* Ge2PtSe2Te2, point defect Ga(Ge) in a sheet, 1/10 substitution: r²SCAN (remark: doubtful) net spin moment of the cell 0.496 μB, largest spin moment on one atom 0.049 μB
* tetragonal Zn7MgO8 (space group I-42m), point defect P(O) (next to 4 Zn), 1/16 substitution: r2SCAN+D3(BJ) (remark: doubtful) net spin moment of the cell 0.333 μB, largest spin moment on one atom 0.108 μB
* cubic InOsBa2O6 (space group Fm-3m), point defect Sr(Ba), 1/8 substitution: r²SCAN (remark: not the ground state) net spin moment of the cell 12 μB, largest spin moment on one atom 1.596 μB
* monoclinic NpNa5O6 (space group C2/m), point defect Cl(O) (site 1 of 2), 1/18 substitution: r²SCAN net spin moment of the cell 1 μB, largest spin moment on one atom 0.986 μB
* pseudo-hollandite Cr5TlS8, point defect V(Cr)^0 (site 3 of 3), calculated in a cell of 28 atoms: r²SCAN (remark: not the ground state) net spin moment of the cell 24 μB, largest spin moment on one atom 2.841 μB
* rhombohedral AlGaIn4N6 (space group R3), point defect Pb(In) (site 2 of 2), 1/8 substitution: MS-B86bl net spin moment of the cell 0.906 μB, largest spin moment on one atom 0.173 μB
* rhombohedral NiHg2TeO6 (space group R-3), point defect V(Hg)^0, calculated in a cell of 40 atoms: r2SCAN+rVV10 (remark: not the ground state) net spin moment of the cell 10 μB, largest spin moment on one atom 1.834 μB
* zinc blende mercuric selenide, point defect Ir(Hg), 1/16 substitution: GGA-PBEsol (remark: doubtful: the moment doesn't fit the electron count, so bands are partly filled on this k-mesh) net spin moment of the cell 1.593 μB, largest spin moment on one atom 0.588 μB
* triclinic silicon dioxide (space group P1), point defect Nb(Si) (site 2 of 4), dopant: Nb, 12.5%: r²SCAN net spin moment of the cell 1 μB
* orthorhombic InScY2N4 (space group Pmm2), point defect V(Y)^0 (site 2 of 2), calculated in a cell of 32 atoms: r2SCAN+D3(BJ)-ATM (remark: doubtful: the moment doesn't fit the electron count, so bands are partly filled on this k-mesh) net spin moment of the cell 2.165 μB, largest spin moment on one atom 0.376 μB
* trigonal AgYS2 (space group P3m1), point defect S(Ag)^0, calculated in a cell of 36 atoms: r2SCAN+D3(BJ)-ATM (remark: doubtful: a label or description may not fit the structure that was computed) net spin moment of the cell 0.999 μB, largest spin moment on one atom 0.153 μB
* α-lead monoxide (space group P4/nmm), point defect Lu(Pb), 1/16 substitution: rVV10 (remark: doubtful: the moment doesn't fit the electron count, so bands are partly filled on this k-mesh) net spin moment of the cell 0.852 μB, largest spin moment on one atom 0.046 μB
* trigonal Nb6Mg3O11 (space group P-3m1), point defect W(Mg) (6-fold site), 1/6 substitution: vdW-DF2 net spin moment of the cell 1.997 μB, largest spin moment on one atom 1.220 μB
* cubic francium astatide (space group Pm-3m), point defect V(At)^0, calculated in a cell of 32 atoms: GGA-PBEsol (remark: doubtful: the moment doesn't fit the electron count, so bands are partly filled on this k-mesh) net spin moment of the cell 0.755 μB, largest spin moment on one atom 0.007 μB
* calcium titanate-type magnesium aluminum oxide, point defect W(Mg), 1/6 substitution: r2SCAN+D3(BJ) net spin moment of the cell 2 μB, largest spin moment on one atom 1.099 μB
* orthorhombic Ba4B2N4O (space group Cmce), point defect Ge(B), 1/8 substitution: r2SCAN+rVV10 net spin moment of the cell 1 μB, largest spin moment on one atom 0.240 μB